compound; symmetry; functional; remark; alloy formation enthalpy from the I-4m2 parent compounds Hf2SnSiO8 and Hf2SnGeO8 [meV per atom]
Hf4Sn2SiGeO16; P-4m2, tetragonal; DFT-r2SCAN; doubtful: the cell and its end members may not have kept one structure; 1.012